Calculated properties

Compound & Method & Remark & Formation energy taking CH$_{4}$(g), H$_{2}$O(g) and H$_{2}$(g) as reference states [eV] \\
\hline
COH on Ru(10-11) & r²SCAN+rVV10//rev-vdW-DF2 & the same calculation in rev-vdW-DF2 missed its lab check & 0.54 \\